Computed values

AM05 run on Mo4Pd7Pt (C2, #5) finished: calculated bandgap energy = 0.00 eV
TM run on Zr4InSiC2 (P-6m2, #187) finished: DOS within ~0.2 eV of EF = 0.373 states/eV per atom
PBEsol+D3 run on Ga13Pb2Al10N25 (P1, #1), long dopant–dopant distance (remark: doubtful: it includes the strain energy of another functional's geometry) finished: energy change ΔE on forming the pair from isolated defects = -0.224 eV
r²SCAN+D3(BJ) run on (1 0 0)-oriented ScPd5Ag2 surface (I4/mmm, #139), 6.0 Å thick finished: surface energy = 1.96 J/m²
DFT (LDA) run on ordered LiSn0.5Ge0.5S2 (Cm, #8), Ga substitutional on Ge, 1 of 4 replaced (remark: doubtful: it includes the strain energy of another functional's geometry) finished: substitution energy = 0.08 eV
DFT-r2SCAN run on ordered SrGa1.5Al2.5 (C222, #21), Zn substitutional on Al (site 2 of 4), 1 of 15 replaced finished: lattice constant a = 6.226 Å, unit-cell parameter b = 6.228 Å, lattice constant c = 11.03 Å, ⟨d⟩ from the doped site to its 4 NNs = 2.626 Å, ΔV_atom/V_atom = -0.692 %
DFT-r2SCAN run on Rb2TeO2F4 (I4/m), neutral F vacancy, 36-atom cell finished: avg. 1NN radial relaxation around the defect (+ outward, − inward) = -0.181 Å, maximum change in position of a host atom = 0.183 Å
EAM (force field) run on (11-20)-oriented Co5NiCu surface (R3m, #160), 6.1 Å thick finished: surface energy = 2.16 J/m²
DFT-r2SCAN run on TaMoSi (P-62m, #189), Mn substitutional on Mo, 1 of 9 replaced finished: substitution energy = 0.44 eV
TM run on SrPdSb (P63/mmc, #194) finished: DOS within ~0.4 eV of EF = 0.600 states/eV per atom
DFT-r2SCAN run on chalcopyrite CuGaTe2 (I-42d, #122), Zn substitutional on Ga, 1 of 8 replaced finished: lattice constant a = 6.008 Å, lattice constant c = 12.07 Å, ⟨d⟩ from the doped site to its 4 NNs = 2.634 Å, ΔV_atom/V_atom = -0.405 %
DFT (LDA) run on SrPtGa (P-6m2, #187), neutral C interstitial, 24-atom supercell finished: DOS within ~0.4 eV of EF = 0.615 states/eV per atom
GFN1-xTB (tight binding) run on Chevrel phase CaMo6S8 finished: DOS within ~0.4 eV of EF = 0.688 states/eV per atom
DFT-HSE06 run on HfGeTe, (100) film, around 10 angstroms thick, outermost germanium swapped out for tin (remark: doubtful) finished: WF = 4.30 eV
PET-OMat-S (machine-learned potential) run on Ru2Al3 (I4/mmm), Cr substituting for Al (next to 6 Al and 8 Ru), 1 in 15 finished: substitution energy = 1.43 eV
AM05 run on ordered LiAlSe0.5Te1.5 (C2, #5) finished: directionally averaged hole effective mass (harmonic mean) = 0.476 m_e
MACE-MPA-0 (machine-learned potential) run on WMo2Cr (P4/mmm), Nb substituting for Mo, 1 in 16 finished: substitution energy = -0.29 eV
DFT-HSE06 run on Na6CdGe2 (C2/m), neutral Cd vacancy, 36-atom cell finished: DOS within ~0.4 eV of EF = 0.285 states/eV per atom
DFT-PBEsol run on LaCu4P3 (P4/mmm, #123), C substitutional on P (4-fold site), 1 of 12 replaced finished: substitution energy = 3.26 eV
DFT-PBEsol run on Al5As2Sb3 (R3m), neutral Al vacancy (site 1 of 5), 40-atom cell, from the pure elements (remark: doubtful) finished: ΔEf = 2.03 eV
DFT (LDA) run on (11-20)-oriented Ir2Rh7 surface (P-31m, #162), 9.3 Å thick finished: DOS within ~0.2 eV of EF = 1.360 states/eV per atom
SOGGA run on ZrCl, neutral Zr monovacancy in a sheet, 36-atom supercell finished: DOS within ~0.4 eV of EF = 0.482 states/eV per atom
DFT-HSE06 run on (1 1 0)-oriented Ti3Nb2Ru5 surface (P2/m, #10), 5.6 Å thick finished: WF = 3.73 eV
r²SCAN+SOC run on HfTa3C3 (R3m), W substituting for Ta (site 3 of 3), 1 in 12 finished: DOS within ~0.4 eV of EF = 0.344 states/eV per atom
BEEF-vdW run on PtNiAl3 (P3m1, #156) finished: DOS within ~0.4 eV of EF = 0.241 states/eV per atom
TM run on In3Te4 (R-3m, #166), W substitutional on In (site 1 of 2), 1 of 12 replaced finished: DOS within ~0.4 eV of EF = 0.415 states/eV per atom
BEEF-vdW run on HfGe2 (P3212, #153), Sc substitutional on Hf, 1 of 9 replaced finished: DOS within ~0.4 eV of EF = 0.412 states/eV per atom
DFT-PBEsol run on Cu3AlS4 (I-42m, #121), neutral Cu monovacancy (site 2 of 2), 40-site supercell, all Δμ = 0 relative to the elemental phases finished: ΔEf = 1.74 eV
DFT-r2SCAN run on CaIrInGa2Al (Pmma), Sr substituting for Ca, 1 in 4 finished: substitution energy = 0.15 eV
DFT-r2SCAN run on (1 0 1)-oriented LaSc5Al4 surface (P4/mmm, #123), 13.2 Å thick finished: calculated bandgap energy = 0.00 eV
rVV10 run on YSiTe3 (P-31m, #162), sheet, 1-layer slab finished: ionisation energy = 5.67 eV
SevenNet-l3i5 (machine-learned potential) run on (1 1 0)-oriented Nb4Mo surface (I4/m, #87), 20.6 Å thick finished: surface energy = 2.28 J/m²